Simulation summary

[DFT-r2SCAN] triclinic GdZn3O4 in P-1: mass per unit volume = 6.57 g/cc, E_compound − E_competing phases = 65 meV per atom, cohesive energy (E_coh) = 4.60 eV/atom
[r2SCAN+U+rVV10] monoclinic PrCu3ScTc3O12 in P2/c (remark: 4f moments left out): magnetic moment = 0.00 μ_B/atom
[DFT-r2SCAN] tetragonal V5Rh3 in P-4m2: ΔE_f = -0.37 eV/atom
[DFT-HSE06] monoclinic Ni4VO4(BO3) in P2/m: ΔE_f = -1.92 eV/atom
[DFT-r2SCAN] Li2Cu4AuAsCl in P4/nmm: G-modulus = 28 GPa, tensile modulus = 72 GPa
[r2SCAN+U] Cu3FeGaRh3O9 in P3m1: calculated smallest direct band-gap energy E_g,dir = 1.05 eV
[r2SCAN+rVV10] trigonal Ca4Be2As2S3 in P-3m1: calculated smallest direct band-gap energy E_g,dir = 2.32 eV
[DFT-HSE06] LiNbO3-type FeInO3: calculated smallest direct band-gap energy E_g,dir = 3.77 eV
[DFT-r2SCAN] orthorhombic TmCrGe in Cmcm (remark: 4f moments left out): maximum local moment m_max = 3.24 Bohr magnetons, J_s = 0.00 T, absolute spin polarisation at the Fermi level = 0.00 %, energy by which FM order is favored over the best competing order = -225 meV per magnetic atom
[DFT-r2SCAN] orthorhombic AlTiTaN4 in Imma: mass per unit volume = 6.77 g/cc, E_compound − E_competing phases = 86 meV per atom, cohesive energy (E_coh) = 6.49 eV/atom
[r2SCAN+rVV10] monoclinic LaRuF7 in P2_1/c: volume = 12.9 Å³/atom
[DFT-r2SCAN] cubic ordered Ti3Ga0.5Al0.5 in Fm-3m: mass per unit volume = 4.86 g/cc, E_compound − E_competing phases = 21 meV per atom, cohesive energy (E_coh) = 4.62 eV/atom, DOS at the Fermi level = 0.87 per eV per atom
[r2SCAN+rVV10] orthorhombic Mg2(CH2O2N)(BO3) in Ama2: G-modulus = 11 GPa, tensile modulus = 30 GPa
[r2SCAN+rVV10] monoclinic FeIn2Se3S in P2_1/m: volume = 25.3 Å³/atom
[r2SCAN+rVV10] monoclinic ordered In0.5Al0.5Se in C2/c: volume = 26.1 Å³/atom
[DFT-r2SCAN] orthorhombic K4LiSn2N3 in P2_12_12_1: ΔE_f = -0.26 eV/atom
[r2SCAN+rVV10] monoclinic ZnRh2SnO6 in Cm, spin polarisation off: ΔE_f = -1.35 eV/atom
[DFT-r2SCAN] rhombohedral Y2Mg2O5 in R-3m: ΔE_f = -3.22 eV/atom
[DFT-r2SCAN] monoclinic Ce4Os3 in C2/m: magnetic moment = 0.00 μ_B/atom
[r2SCAN+U] Ti4O5 in I4/m: mass per unit volume = 4.74 g/cc, E_compound − E_competing phases = 14 meV per atom
[r2SCAN+U+rVV10] monoclinic Rb7Mn2I11 in C2/c: mass per unit volume = 3.77 g/cc, E_compound − E_competing phases = 31 meV per atom
[DFT-r2SCAN] tetragonal CaLuCo2C2 in P-4m2: calculated energy band gap = 0.00 eV
[r2SCAN+U] triclinic Cu3ZnFe8O16 in P1: maximum local moment m_max = 3.96 Bohr magnetons, J_s = 0.51 T, energy by which FM order is favored over the best competing order = -158 meV per magnetic atom
[r2SCAN+rVV10] tetragonal ordered In0.5Al0.5Bi in P-4m2: ΔE_f = 0.00 eV/atom
[DFT-r2SCAN] tetragonal MgSnP2 in I-42d: ΔE_f = -0.41 eV/atom
[r2SCAN+U] La5Mo2O12 in C2: ΔE_f = -3.28 eV/atom
[DFT-r2SCAN] W3Ru3Cd in P-6m2: ΔE_f = 0.31 eV/atom
[r2SCAN+rVV10] hexagonal ScMnInBi3 in P6_3mc: magnetic moment = 0.67 μ_B/atom
[DFT-r2SCAN] tetragonal Ti3Ir8Ga in P4/mmm: magnetic moment = 0.00 μ_B/atom
[r2SCAN+rVV10] 1T-HfTe2: magnetic moment = 0.00 μ_B/atom
[DFT-r2SCAN] alpha-Bi5O7I: high-frequency dielectric constant ε_∞ (r2SCAN) = 5.41
[DFT-r2SCAN] CsRbAu2 in Fm-3m: calculated energy band gap = 0.96 eV